DFT results

Q: What does GGA-PBEsol give for Y2ZrN3 (P-3m1) (at 16 GPa)?
A: The lowest optical phonon frequency at Γ (imaginary shown as negative) is 155.9 1/cm.

Task: estimate the GGA-PBEsol result for Mg2Os2P (P4/mbm).
Answer: lowest optical phonon frequency at Γ (imaginary shown as negative) 36.64 1/cm